thermal ALD growth of Ir on the Ir(111) substrate with an Ir(MeCp)(chd) half-cycle followed by the H2O half-cycle, doses: 10 Pa for 2 s then 100 Pa for 10 s, with 5 s purges, chd: 1,3-cyclohexadiene | a mean-field microkinetic model on rev-vdW-DF2 (worse than guessing on published processes) (remark: this model missed its lab check; the model has no sink for the precursor's carbon, so any that stays limits growth; no growth of Ir, with solid C favoured; that may be false, as this functional puts deposition too far uphill) | net growth per cycle (GPC) of Ir at 200 °C 0.00 atoms/nm² | net growth per cycle (GPC) of Ir at 300 °C 0.050 atoms/nm²